Simulation summary

We ran PBE on Y3Sc3NiTe2 in P-62m, no. 189 and found that its calculated density is 5.43 g/cm3, its energy relative to competing phases is -11 meV per atom, its cohesive energy is 4.58 eV atom⁻¹ and its D(E_F) is 1.45 per eV per atom. When Ta2CoNi2 in I4/mmm, no. 139 is calculated with r2SCAN, the bulk modulus is 226 GPa. When GdO(OH) in P21/m is calculated with r2SCAN, the enthalpy of formation is -2.78 eV atom⁻¹. When LiSrN2 in Pnma, no. 62 is calculated with r2SCAN, the cell volume per atom is 13.9 Å³ per atom. When TmAu2 in I4/mmm, no. 139 is calculated with PBE, the bulk modulus is 106 GPa. We ran r2SCAN+rVV10 on Ba2VSeS4 in P-1, no. 2 and found that its calculated density is 4.00 g/cm3, its energy relative to competing phases is 10 meV per atom and its cohesive energy is 4.74 eV atom⁻¹. We ran r2SCAN on Cs2PdBr4 in I4/mmm, no. 139 and found that its calculated density is 3.81 g/cm3, its energy relative to competing phases is -25 meV per atom and its cohesive energy is 2.93 eV atom⁻¹. When NaYPb in F-43m is calculated with r2SCAN, the calculated density is 5.45 g/cm3 and the cohesive energy is 3.05 eV atom⁻¹. We ran r2SCAN on Mg3CrN4 in I-42m and found that its calculated density is 3.13 g/cm3, its energy relative to competing phases is 40 meV per atom and its cohesive energy is 4.31 eV atom⁻¹. We ran r2SCAN on Li2MnTeSe in P42mc and found that its maximum local magnetic moment is 4.31 μ_B, its μ_0M_s is 0.00 T and its magnetic energy difference ΔE = E_other − E_FM (lowest-energy other order) is -69 meV per magnetic atom. We ran r2SCAN on LiCaLuAu in F-43m, no. 216 and found that its calculated density is 7.64 g/cm3, its energy relative to competing phases is 112 meV per atom, its cohesive energy is 3.25 eV atom⁻¹ and its D(E_F) is 0.76 per eV per atom. We ran r2SCAN+U on FeB3O6 in R-3c, no. 167 and found that its calculated density is 2.78 g/cm3 and its energy relative to competing phases is 66 meV per atom. When Zn3CoO4 in Pmn21, no. 31 is calculated with r2SCAN, the magnetic moment is 0.00 μB/atom. When LiMg2In in Cmcm, no. 63 is calculated with r2SCAN, the magnetic moment is 0.00 μB/atom. When UNb2B4 in Immm, no. 71 is calculated with r2SCAN, the maximum local magnetic moment is 1.25 μ_B, the μ_0M_s is 0.00 T, the abs(P(E_F)) is 0.0 % and the magnetic energy difference ΔE = E_other − E_FM (lowest-energy other order) is -52 meV per magnetic atom. We ran HSE06 on NaGeP in P63mc, no. 186 and found that its calculated direct gap E_g^dir is 1.98 eV. We ran r2SCAN+rVV10 on PtBrCl in P-1, no. 2 and found that its enthalpy of formation is -0.42 eV atom⁻¹. When La5Mg in P-62m, no. 189 is calculated with r2SCAN, the magnetic moment is 0.00 μB/atom. We ran r2SCAN+U on Ca2MnGaO5 in Ima2, no. 46 and found that its maximum local magnetic moment is 3.38 μ_B, its μ_0M_s is 0.42 T, its abs(P(E_F)) is 100 % and its magnetic energy difference ΔE = E_other − E_FM (lowest-energy other order) is 12 meV per magnetic atom. We ran r2SCAN+U on LiNi2O4 in Imma and found that its cell volume per atom is 9.2 Å³ per atom. We ran HSE06 on NaPS2 in Cc, no. 9 and found that its enthalpy of formation is -0.67 eV atom⁻¹. When CaUO4 in R-3m, no. 166 is calculated with PBE, the cell volume per atom is 13.0 Å³ per atom. When hexagonal K3Sb is calculated with r2SCAN+rVV10, the magnetic moment is 0.00 μB/atom. When cubic Laves phase LuIr2 is calculated with r2SCAN, the calculated density is 17.88 g/cm3, the energy relative to competing phases is 22 meV per atom, the cohesive energy is 7.07 eV atom⁻¹ and the D(E_F) is 0.55 per eV per atom.